First-principles data

According to DFT-HSE06, Na3AgSn2O6 (space group C2/m) has a calculated least direct gap of 2.95 eV, a density of 5.63 g/cm³ and an energy above competing phases of 21 meV/atom.

At the DFT-r2SCAN level, a neutral O vacancy (V_{O}) in Ba2SrUO6 (space group R-3) shows a change of the net moment by a vacancy of 2 μB.

At the DFT-r2SCAN level, γ′-Fe3PdN shows a largest atomic moment of 2.70 μB, a magnetisation of 1.80 T, a size of the spin polarisation at Fermi level of 80 % and a lead of parallel spins over the best other order of 111 meV per magnetic atom.

At the r2SCAN+U level, BaTi4O6 (space group P4/mmm) shows a shear modulus of 98 GPa and a Young's modulus of 248 GPa.

According to r2SCAN+rVV10, the (100) surface of Y6Cu2Ag (space group Immm) has a surface energy of 1.3 J/m².

According to r2SCAN+U, the (100) surface of ErV3O9 (space group C2/c) (on: cation) has an adsorption energy of H2O on a metal or metalloid ion of -1.04 eV.

At the r2SCAN+rVV10 level, Rb2Mn3S4 (space group Ibam) shows a largest atomic moment of 4.07 μB, a magnetisation of 0.00 T and a lead of parallel spins over the best other order of -319 meV per magnetic atom.

At the r2SCANh level, Ag8BAs7Se16 (space group P-1) shows a net magnetic moment of 0.0 μB per atom.

According to DFT-r2SCAN, the Rh2PtSn4(001) surface (space group C2/m) has a surface energy of 1.0 J/m².

According to DFT-r2SCAN, Zr7Ta8MoC16 (space group P-1) has a density of 10.41 g/cm³, an energy above competing phases of 23 meV/atom, a cohesive energy of 8.03 eV/atom and a states at Fermi level of 0.28 per eV per atom.

At the r2SCAN+rVV10 level, Ba2HfS4 (space group I4/mmm) shows a density of 5.06 g/cm³, an energy above competing phases of 1 meV/atom and a cohesive energy of 5.61 eV/atom.

According to DFT-r2SCAN, Na3TcN3 (space group P21/c) has a formation energy of -0.4 eV per atom.

According to r2SCAN+rVV10, InTe2 (space group P-3m1) has a density of 6.81 g/cm³, an energy above competing phases of 118 meV/atom, a cohesive energy of 2.79 eV/atom and a states at Fermi level of 0.54 per eV per atom.

According to r2SCAN+rVV10, Pd3Te4 (space group R-3m) has a shear modulus of 25 GPa and a Young's modulus of 67 GPa.

At the DFT-r2SCAN level, Pd7Al3 (space group C2/m) shows a net magnetic moment of 0.0 μB per atom.

At the DFT-r2SCAN level, La2Sb3O9H3 (space group Pnma) shows an electronic permittivity by r2SCAN of 4.14.

At the a search for surface states (r2SCAN) level, CdAl4As4Se (space group R3m) (remark: may differ on a face or cut of like energy) shows a calculated reach of empty surface states into the gap of 0.46 eV, a calculated reach of filled surface states into the gap of 0.00 eV and a calculated part of the gap that surface states fill of 0.46 eV.

At the r2SCAN+rVV10 level, LiSr4Ag3 (space group Pmm2) shows a shear modulus of 12 GPa and a Young's modulus of 32 GPa.

According to r2SCAN+rVV10, BaVN2 (space group Cmce) has a net magnetic moment of 0.0 μB per atom.

According to the study of adsorption in HSE06+D4 (starting from r2SCAN's structures), the Zr2PtAl3(10-10) surface (space group P63/mmc) has an adsorption energy of H by HSE06+D4 of -1.08 eV, an adsorption energy of S by HSE06+D4 of -3.42 eV and an adsorption energy of H less that of S by HSE06+D4 of 2.33 eV.

According to DFT-r2SCAN, CoIr8 (space group I4/mmm) has a bulk modulus of 350 GPa.

According to DFT-r2SCAN, Cr3IrN (space group Pm-3m) has a density of 10.27 g/cm³, an energy above competing phases of 94 meV/atom, a cohesive energy of 4.81 eV/atom and a states at Fermi level of 0.58 per eV per atom.

At the DFT-HSE06 level, BiSb (bismuth antimonide) (space group R3m) (remark: without spin-orbit coupling) shows a calculated band gap of 0.1 eV.

At the DFT-r2SCAN level, MgZr8 (space group I4/mmm) shows a net magnetic moment of 0.0 μB per atom.